Computed values

| compound | symmetry | system | method | result |
|---|---|---|---|---|
| GaMoO4 | No. 12 | - | r²SCAN+U+rVV10 | total magnetic moment per atom 0.00 Bohr magnetons per atom |
| LiMn4O8 | No. 19 | - | r²SCAN+U | bulk modulus 120 GPa |
| Sc5Ti3N8 | No. 166 | (01-12)-oriented surface | r2SCAN | r2SCAN E_ads(H2, molecular) -0.10 eV |
| Pd5Te2 | No. 12 | (20-1)-oriented surface | RPBE | adsorption energy of atomic hydrogen at the GGA-RPBE level -0.22 eV; adsorption energy of atomic sulfur at the GGA-RPBE level -0.603 eV; DFT-RPBE ΔΔE_ads(H − S) 0.38 eV |
| Al4CON2 | I-42m | - | HSE06 | calculated smallest direct gap 3.59 eV |
| Fe3Ni4Ga | I4/mmm | - | r2SCAN | formation enthalpy -0.16 eV per atom |
| Zn16HfTi7O32 | No. 12 | - | r²SCANh | calculated electronic band gap Eg with SOC included 2.90 eV; density ρ 5.67 g/cm^3; energy relative to the most stable decomposition products 39 meV/atom |
| orthorhombic bismuth chromite | - | (100)-oriented surface | r²SCAN+U | adsorption energy of NH3 at a cation site -1.21 eV |
| LaPr3 | No. 139 | - | r2SCAN | density ρ 6.31 g/cm^3; energy relative to the most stable decomposition products 25 meV/atom; DOS at the Fermi level 1.57 per eV per atom |
| BiAlTeCl4 | No. 82 | - | r2SCAN | density ρ 3.76 g/cm^3; energy relative to the most stable decomposition products -10 meV/atom; cohesive energy of the solid 3.22 eV per atom |
| C4H4N2S2 | P21/c | - | HSE06 | calculated smallest direct gap 3.37 eV |
| KInBr3 | No. 147 | - | HSE06 | calculated VBM–CBM gap 3.32 eV |